{"compound": "Cu12TaO4(PO4)3", "space_group": "P3m1", "method": "r2SCANh", "bandgap calculated with spin–orbit coupling (SOC) [eV]": 1.04, "ρ [g/cm^3]": 5.68, "ΔE vs. competing phases [meV/atom]": 149}
{"compound": "famatinite-type Cu3AsSe4", "system": "(1 1 2) face", "method": "r2SCAN meta-GGA", "γ_surf [J/m2]": 0.33}
{"compound": "orthorhombic CaGe2O5", "system": "ion: H, by: interstitial, directions: 1", "method": "HSE06 (on a learned potential's structures, which DFT didn't relax again where its forces were small, with any size correction from that potential's own relaxations, and in HSE06's lattice)", "lowest barrier to long-range interstitial H migration with the HSE06 hybrid functional [eV]": 0.567}
{"compound": "Cs2ZnTe2", "space_group": "Ibam", "method": "r2SCAN+rVV10", "ρ [g/cm^3]": 4.65, "ΔE vs. competing phases [meV/atom]": -49, "E_coh per atom [eV/atom]": 2.73}
{"compound": "dipotassium acetylide", "space_group": "I41/acd, No. 142", "method": "HSE06 hybrid DFT", "calculated Eg [eV]": 4.52}
{"compound": "Cs2Zn3S4", "space_group": "Ibam, No. 72", "system": "(1 2 3) face", "method": "r2SCAN+rVV10", "γ_surf [J/m2]": 0.44}
{"compound": "PdIn16Ge16Te47", "space_group": "Cm, No. 8", "method": "HSE06 hybrid DFT", "calculated Eg [eV]": 1.07}
{"compound": "Nb2Co3Ge", "space_group": "P63/mmc, No. 194", "method": "r2SCAN meta-GGA", "magnetization M [μB/atom]": 1.06}